Computed values

Calculations on an O atom (neighbours Ga at 1.77 Å (which has 4 O), In at 2.01 Å (5 O)) in non-crystalline In-Ga oxide of metal composition In:Ga = 1:2 (defect-free quenched configuration #4, spectral broadening 1 eV, measured ZnO peak used as the energy calibration standard) with r²SCAN with a full core hole (remark: such values missed their lab check; a learned potential made the glass) yield an oxygen K-edge photoabsorption onset (defined by σ reaching 0.25 Mb) of 530.62 eV, an E_centroid (O K-edge XAS, 528–548 eV) of 538.10 eV, a X-ray absorption peak energy Ep (O K edge, 1st of 3 peaks) of 534.8 eV, an O K-edge absorption peak energy (2nd of 3 peaks) of 537.7 eV and an O K-edge absorption peak energy (3rd of 3 peaks) of 540.7 eV.